DFT results

formula & space group & system & method & remark & result \\
\hline
HF adsorbed on the clean TiC(100) surface & - & coverage 0.82 per nm², intact & r²SCAN+rVV10 & at best metastable, as a reacted form is lower in r2SCAN+rVV10 & shortest bond length between an F atom of the adsorbate and an Ti atom of the surface 2.33 Å; largest F-H bond length change, adsorbed minus free molecule 0.069 Å \\
quartz (SiO2) & P3_221 & defect pair of a F atom occupying an O lattice site and a F atom occupying an O lattice site (FO–FO), charge 0, atom: F with 1 Si at 1.60 Å, part of the defect & r²SCAN ΔSCF & such values missed their lab check, which had only other elements & F 1s BE shift referenced to the fluorine-on-oxygen defect with charge +1 -4.51 eV; initial-state term of ΔE_B(F 1s) (reference: F on the O site, defect charge +1) -4.39 eV; core-hole screening contribution to the F 1s binding-energy shift with respect to substitutional F_O with charge +1 -0.12 eV \\
the gas-phase dissociative ionization e⁻ + WSF4 → WF4⁺ + S + 2 e⁻ & - & - & r²SCAN-D4//ωB97X-D3(BJ) & not checked against measurements & thermochemical reaction threshold ΔE(0 K) 14.02 eV \\
amorphous InGaZnO4 & - & Zn atom (bonded to 5 O; 2.69 Å from the defect) at interstitial H (charge +1; as a hydroxyl; nearest metals Ga at 2.4 Å, Zn at 2.5 Å, Zn at 2.7 Å, Zn at 2.8 Å and Ga at 3.0 Å) & r²SCAN & such values missed their lab check; a learned potential made the glass & QCC C_Q for Zn-67 -16.8 MHz; asymmetry η_Q of the quadrupole coupling tensor 0.73 \\
monoclinic HfO2 & P21/c & interstitial Co, net spin 2 μB at charge +1 and 1 μB at charge 0, in a metastable form at charge +1 & DD-r²SCAN & - & trap level E_t − E_v (+/0) 5.09 eV; trap depth E_c − E_t (+/0) 1.49 eV \\
Si & - & defect pair of substitutional Ga and substitutional In (GaSi–InSi), charge -1, spin 1/2, about C3v symmetry, nucleus: Si with 3 Si at 2.34 to 2.35 Å and 1 Ga at 2.37 Å, 2.37 Å from the atom with the most spin, mean of 3 alike & HSE06 & rough, as it's sensitive to the k-mesh; the isotropic part lacks core polarization & ²⁹Si Fermi contact term -1.85 MHz; anisotropic HF interaction constant b for ²⁹Si (defined by A∥ = a + 2b) -2.28 MHz \\
gas-phase reaction CH3C(O)OH + Si(OCH3)(OSiH3)3 → Si(OH)(OSiH3)3 + CH3OC(CH3)O & - & second reactant: a molecular model of a methoxy group; surface modeled: silica & CCSD(T)//ωB97X-D3(BJ) & not checked against measurements & molar reaction enthalpy Δ_rH at T = 298 K -13.5 kJ/mol \\
a shorted capacitor of wurtzite AlN (0001) between Hf-ended HfN(111) electrodes & - & 8 cation planes thick, rock-salt HfN strained to fit the film, abrupt single-domain model, planes counted from the interface that the polarization points away from & r²SCAN+rVV10 & not checked against measurements & out-of-plane polar cation–anion displacement δ_z in cation plane 7 0.61 Å; out-of-plane polar cation–anion displacement δ_z in cation plane 8 0.63 Å \\
a-Ga-Zn-O (cation ratio Ga:Zn = 5:1) & - & Ga atom (neighbours O at 1.78, 1.82, 1.88 and 1.88 Å; nearest metal Ga at 2.98 Å; 4.59 Å from the defect) at an O vacancy (charge +1; the missing O was bonded to 2 Ga and 1 Zn; nearest metals Ga at 1.9 Å, Ga at 1.9 Å, Zn at 2.6 Å, Ga at 3.1 Å and Ga at 3.3 Å) & r²SCAN & a learned potential made the glass; this form is never the stable one in HSE06 & s contribution to the local spin moment in the PAW sphere 0.003 electrons; spin-up minus spin-down p occupancy of the atom's PAW sphere 0.005 electrons; d-projected spin population within the atomic PAW sphere 0.001 electrons \\
beta-Si3N4 & P63/m & C on Si's site next to C on Si's site, charge -1, spin 1/2, about C1 symmetry, nucleus: Si with 4 N at 1.72 to 1.76 Å, 2.77 Å from the atom with the most spin & r²SCAN on HSE06 geometries & this charge is never the stable one; the isotropic part lacks core polarization & ²⁹Si Fermi contact term -56.2 MHz; anisotropic HF interaction constant b for ²⁹Si (defined by A∥ = a + 2b) -3.35 MHz \\
a-Ga-Zn-O (cation ratio Ga:Zn = 1:1) & - & Zn atom (bonded to 4 O; 3.80 Å from the defect) at an O vacancy (charge 0; the missing O was bonded to 2 Ga and 2 Zn; nearest metals Zn at 1.7 Å, Ga at 1.8 Å, Ga at 1.8 Å, Zn at 2.6 Å and Zn at 3.1 Å) & r²SCAN & such values missed their lab check; a learned potential made the glass & QCC C_Q for Zn-67 -17.9 MHz; asymmetry η_Q of the quadrupole coupling tensor 0.39 \\
gas-phase dissociative electron attachment e⁻ + iPrNH2 → CH3CH(CH2)NH2⁻ + H & - & parent molecule: isopropylamine & CCSD(T)//ωB97X-D3(BJ) & not checked against measurements & thermochemical reaction threshold ΔE(0 K) 4.01 eV \\
gas-phase ion-pair formation e⁻ + Si2H5(NiPr2) → SiH3SiH2NCH(CH3)2⁺ (rearranged) + iPr⁻ + e⁻ & - & parent molecule: (diisopropylamino)disilane & ωB97M-V//ωB97X-D3(BJ) & not checked against measurements & thermochemical reaction threshold ΔE(0 K) 8.29 eV \\
V_O defect in the interface region of a-Al2O3 on a-InGaZnO4 & - & 6.4 Å into the amorphous InGaZnO4 from interface 1, total charge 0, reaction: the O vacancy + H2 → 2 H on its cations & r²SCAN & one path at one site in one model; an end point may not be fully relaxed; more than one step, with one saddle converged; the path dips below its end; not checked against measurements & E_TS − E_FS 0.89 eV \\
Pt(MeCp)Me3 adsorbed on a free monolayer of MoS2, with one top S in 16 missing & - & coverage 0.72 per nm², intact & RPBE-D3//r²SCAN+rVV10 & not checked against measurements; a bond of the surface opens & adsorption energy E_ads (negative = exothermic) -0.75 eV \\
a-In-Ga-O (cation ratio In:Ga = 2:1) & - & In atom (bonded to 5 O; 2.90 Å from the defect) at interstitial H (charge +1; as a hydroxyl; nearest metals Ga at 2.5 Å, Ga at 2.6 Å, In at 2.7 Å, In at 2.8 Å and In at 2.9 Å) & r²SCAN & such values missed their lab check, which had only other elements; a learned potential made the glass & QCC C_Q for In-115 268 MHz; asymmetry η_Q of the quadrupole coupling tensor 0.31 \\